{"formula": "t-Hf₀.₅Zr₀.₅O₂ (space group P42/nmc) co-doped with 6.25% Al and 6.25% Y on cation sites plus 3.12% compensating V_O per O site", "case": "stress-free, one quasi-random Hf14Zr14Al2Y2O62 cell", "xc": "r2SCAN+rVV10", "remark": "the tetragonal cell is distorted, and is tetragonal only on average", "Bader charge of Al (average) [e]": 2.58, "Bader charge of Hf (average) [e]": 2.73, "Bader charge of Zr (average) [e]": 2.69, "Bader charge of Y (average) [e]": 2.26, "Bader charge of O (average) [e]": -1.38}